Task: estimate the r²SCAN+rVV10 result for a (110)-oriented rock-salt MgO/ZnO superlattice (2 and 1 cation planes in turn, stress-free, space group Immm) (remark: not checked against measurements).
Answer: effective coordination number (ECN) of zinc 6, maximum atomic displacement of Zn relative to its ideal position 0.00 Å and maximum atomic displacement of O relative to its ideal position 0.04 Å